{"formula": "Ca12Fe3InAl4Zr8Si4O48", "sg": "C2, #5", "xc": "r²SCAN+U", "volume [Å³/atom]": 12.4}
{"formula": "Hf3Al3C", "sg": "Fd-3m, #227", "xc": "r²SCAN", "volume [Å³/atom]": 16.4}
{"formula": "HfRhSi", "sg": "Pnma", "case": "dilute Nb solute", "xc": "r²SCAN", "heat of solution of Nb [eV]": -1.14, "heat of solution of Nb at saturation [eV]": -0.03, "change of volume by one atom of Nb [Å³]": -3.1}
{"formula": "Mn3CrS6", "sg": "R-3, #148", "xc": "r²SCAN", "net moment [μB/atom]": 1.50}
{"formula": "LaMn6Ge6", "sg": "Cmmm, #65", "xc": "r²SCAN", "bulk modulus [GPa]": 72}
{"formula": "Bi2Si3O9", "sg": "P6_3/m, #176", "case": "neutral O-site vacancy, O-rich", "xc": "r²SCAN0", "defect formation energy [eV]": 4.93}
{"formula": "BaSiO3", "sg": "R-3m, #166", "case": "Pt-for-Si substitution", "xc": "r²SCAN, against HSE06's band edges", "defect's donor level, below the conduction-band bottom [eV]": 5.05, "defect's acceptor level, above the valence-band top [eV]": 2.78, "defect's deepest level, from the nearer band edge [eV]": 2.53}
{"formula": "ScVB4", "sg": "P6/mmm", "xc": "PBEsol", "density [g/cm³]": 4.47, "energy above competing phases [meV/atom]": -36, "states at Fermi level [per eV per atom]": 0.21}
{"formula": "C", "sg": "Immm", "xc": "r²SCAN+rVV10", "shear modulus [GPa]": 36, "Young's modulus [GPa]": 86, "expt.": "C (diamond, Fd-3m): shear modulus = 536 GPa (isotropic-solid value), Young's modulus = 1000 GPa (type IIa)"}
{"formula": "Pb3GeTe4", "sg": "Pm-3m, #221", "xc": "r²SCAN+rVV10", "volume [Å³/atom]": 32.5}
{"formula": "PbNiF4", "sg": "P21/c", "xc": "r²SCAN", "energy of formation [eV/atom]": -2.41}
{"formula": "In4Sb3N", "sg": "P-43m, #215", "xc": "r²SCAN", "net moment [μB/atom]": 0.00}